{"formula": "Co4 Ga3 Ge1", "sg": "No. 146", "xc": "optPBE-vdW", "near-Fermi-level density of states (DOS, window half-width ≈ 0.2 eV) [states/eV per atom]": 0.804, "spin polarisation near the Fermi level [%]": -8.64, "largest on-site spin moment [Bohr magnetons]": 0.501}
{"formula": "LuInS3", "sg": "Cmc21", "xc": "r²SCAN", "calculated lowest direct band-gap energy E_dir [eV]": 2.333}
{"formula": "Al1 Mg2 Si2", "sg": "No. 71", "case": "+1.6% uniaxial strain along [010]", "xc": "N12-SX", "near-Fermi-level density of states (DOS, window half-width ≈ 0.2 eV) [states/eV per atom]": 0.277}
{"formula": "Co2 Li1 Si1", "sg": "No. 225", "xc": "WC", "near-Fermi-level density of states (DOS, window half-width ≈ 0.2 eV) [states/eV per atom]": 0.632, "Fermi-surface average of vF [10⁵ m/s]": 3.614}
{"formula": "LiSc2NbO6", "sg": "P21/c", "xc": "HSE06", "calculated density [g cm⁻³]": 4.302, "mean nearest-neighbour distance [angstrom]": 1.977, "a-axis lattice constant [angstrom]": 5.052, "length of lattice vector b [angstrom]": 5.252, "unit-cell parameter c [angstrom]": 9.551, "angle between the a and c axes of the conventional cell [°]": 119.5}
{"formula": "Au3 Bi1 Co2 In2", "sg": "No. 25", "xc": "MGGAC", "calculated band gap [eV]": 0.00}
{"formula": "AlGaNAs", "sg": "Pmm2", "case": "Pmm2 order with 22% unlike pairs", "xc": "SCAN", "remark": "doubtful: it includes the strain energy of another functional's geometry", "total energy with respect to the Pmm2 configuration with 44% unlike-atom pairs [meV per atom]": 2.529}
{"formula": "InGa2Al3P6", "sg": "P3m1", "xc": "PBEsol", "second-order elastic constant C13 [GPa]": 40.91, "second-order elastic constant C33 [GPa]": 172.6, "second-order elastic constant C44 [GPa]": 35.08, "Voigt-Reuss-Hill Poisson ratio ν_VRH": 0.274, "empirically predicted hardness HV [GPa]": 6.586, "longitudinal wave speed cL in a polycrystal [km/s]": 6.403}
{"formula": "Mo3 Pt5", "sg": "No. 25", "xc": "EAM (force field)", "lowest ω_opt(Γ) (< 0 if imaginary) [cm^-1]": 48.13}
{"formula": "Al6 Cu1 Ir2 Pt3", "sg": "No. 65", "xc": "vdW-DF-C09", "near-Fermi-level density of states (DOS, window half-width ≈ 0.4 eV) [states/eV per atom]": 0.264}
{"formula": "Co1 Ge1 Rh1 Ti1", "sg": "No. 160", "case": "+0.8% biaxial strain in the (0001) plane", "xc": "PBEsol", "strain perpendicular to the (0001) plane [%]": -0.652}
{"formula": "ZnInGaSnN4", "sg": "Aem2", "case": "Cm order with 100% unlike pairs", "xc": "PET-OMat-S (machine-learned potential)", "heat of formation [eV per atom]": -0.11}
{"formula": "O6 Ru1 Sr1 Te1", "sg": "No. 149", "xc": "PBEsol", "heat of formation [eV per atom]": -1.64}
{"formula": "Ag4 Cd1 La5", "sg": "No. 123", "case": "+2% biaxial strain in the (001) plane, other dimensions held", "xc": "r²SCAN", "near-Fermi-level density of states (DOS, window half-width ≈ 0.2 eV) [states/eV per atom]": 0.909, "average in-plane stress (σxx + σyy)/2 (tensile > 0) [GPa]": 2.117}
{"formula": "TiWO5", "sg": "Amm2", "case": "-3% biaxial strain in the (010) plane, other dimensions held", "xc": "r²SCAN", "remark": "doubtful", "strain energy per atom [meV per atom]": 43.81}
{"formula": "Ba1 Cu4 Se3", "sg": "No. 63", "xc": "SevenNet-0 (machine-learned potential)", "heat of formation [eV per atom]": -0.61}
{"formula": "Al8As3Sb5", "sg": "R3m", "case": "R3m order with 25% unlike pairs", "xc": "PBEsol", "average volume per atom [Å^3/atom]": 26.9}
{"formula": "Al8 Pt6 Si1", "sg": "No. 148", "case": "on the lattice of Pt6Ga8Si", "xc": "PBEsol+SOC", "near-Fermi-level density of states (DOS, window half-width ≈ 0.4 eV) [states/eV per atom]": 0.194}
{"formula": "ScHf2NbO8", "sg": "I-4m2", "xc": "mBJ", "calculated band gap [eV]": 3.60}
{"formula": "Bi2 N2 O2 Si1", "sg": "No. 164", "xc": "MACE-MPA-0 (machine-learned potential)", "heat of formation [eV per atom]": -0.41}
{"formula": "Al5 Co1 Ir4", "sg": "No. 123", "case": "-1.2% biaxial strain in the (001) plane", "xc": "MS2", "net magnetization [μB/atom]": 0.07}
{"formula": "Ca1 In1 La1 Li1", "sg": "No. 216", "xc": "r²SCAN", "a-axis lattice constant [angstrom]": 7.795, "calculated density [g cm⁻³]": 4.218, "mean nearest-neighbour distance [angstrom]": 3.375}
{"formula": "F3 In1", "sg": "No. 221", "xc": "GW (G0W0 from PBE)", "calculated lowest direct band-gap energy E_dir [eV]": 8.335, "measured": "F3 In1 (R-3c): band gap 8.2 eV"}
{"formula": "NaCu2VS4", "sg": "P-42m", "case": "-1.2% uniaxial strain along [110]", "xc": "r²SCAN", "average volume per atom [Å^3/atom]": 24.5}